We ran transition-state theory on r2SCAN+rVV10 on acetic acid adsorbed on hydroxylated m-ZrO2(-111) surface (4.5 bridging OH/nm²) (slab cell with a surface area of 1.33 nm²) (remark: not checked against measurements; includes a rearrangement of the surface) and found that its Arrhenius activation energy of molecular desorption (250 °C) is 1.50 eV, its log10 of the prefactor of molecular desorption in s⁻¹ (250 °C) is 17.1, its log10 of the rate constant of molecular desorption in s⁻¹ (150 °C) is -0.8, its log10 of the rate constant of molecular desorption in s⁻¹ (250 °C) is 2.6, its log10 of the rate constant of molecular desorption in s⁻¹ (350 °C) is 4.9 and its log10 of the rate constant of molecular desorption in s⁻¹ (450 °C) is 6.6.